{"compound": "triclinic PbSnGe2Si8", "space_group": "P1, #1", "system": "+2.4% (010) biaxial strain", "method": "DFT-HSE06", "computed direct band gap [eV]": 0.873, "strain energy per atom [meV per atom]": 13.54, "mean in-plane stress σ_∥ (positive = tensile) [GPa]": 3.833}
{"compound": "Ba2Sc2O5", "space_group": "C2/m", "method": "DFT-HSE06", "computed direct band gap [eV]": 5.425}
{"compound": "monoclinic Ag4KCsRb2S4", "space_group": "C2/m, #12", "system": "-1% (100) biaxial strain", "method": "DFT-r2SCAN", "computed direct band gap [eV]": 0.766}
{"compound": "orthorhombic CdB2O4", "space_group": "Cccm, #66", "system": "+1.6% strain applied along the [100] axis", "method": "AM05", "computed direct band gap [eV]": 3.171}